Calculated properties

| Crystal | Space group | Case | Theory | Result |
|---|---|---|---|---|
| Ba6Mo3O14 | P3 | - | r2SCAN+U, with HSE06's ε∞ | maximum zone-center phonon frequency with LO-TO splitting 904 1/cm |
| Nb3Sb | Pm-3n | (310) surface plane | r²SCAN | specific surface energy 2.18 J m-2 |
| ordered CdTe0.25Se0.75 | Pmm2 | - | r2SCAN+rVV10 | K0 51 GPa |
| CaSc2S4 | Pnma | (100) surface plane | r²SCAN | specific surface energy 0.59 J m-2 |
| YInS3 | P21/m | - | G0W0 with spin-orbit coupling | computed electronic band gap 3.51 eV |
| RaMgCrF7 | P21/c | (10-2) surface plane, without spin polarization | r2SCAN+U | ionisation energy 6.68 eV |
| YPtGa | Pnma | wavelength: 633, thickness: 10 | r²SCAN | b* value 6; C* value in CIELAB colour space 7; solar absorptance αs (flat surface) 42 %; visible light transmission (VLT) at 10 nm film thickness 36 %; width of the spectral range with hyperbolic behavior 0.00 eV; absolute reflectance anisotropy between polarizations at 633 nm 9 points |
| cubic perovskite BaSnO3 | - | - | r²SCAN | maximum directional lattice thermal conductivity at 300 K from the Boltzmann transport equation with r2SCAN 8.47 W m-1 K-1 |